{"compound": "cubic ZrPd2Ga", "space_group": "Fm-3m", "method": "revTPSS", "formation energy from the elements [eV per atom]": -0.76}
{"compound": "tetragonal IrPtRu2Ni4Si4", "space_group": "I4mm", "method": "vdW-DF-C09", "magnetic moment per atom [μB/atom]": 0.00}
{"compound": "IrRh", "space_group": "I41/amd", "method": "GGA-PBEsol", "intrinsic resistivity at 300 K [μΩ cm]": 5.9}
{"compound": "trigonal Sr2Ni3", "space_group": "P-3m1", "method": "PET-OMat-S (machine-learned potential)", "remark": "without LO-TO splitting", "top zone-centre optical mode [1/cm]": 257}